Calculated properties

Calculations on SnZr3Se8 (R-3m) with MACE-MPA-0 (machine-learned potential) (remark: doubtful: it includes the strain energy of another functional's geometry) yield a mixing enthalpy with respect to R-3m SnSe2 and R-3m ZrSe2 of 43.59 meV per atom.
With HISS, we obtain for ZrSn3Se8 (R-3m) (remark: doubtful: it includes the strain energy of another functional's geometry) a mixing enthalpy with respect to R-3m SnSe2 and R-3m ZrSe2 of 46.64 meV per atom.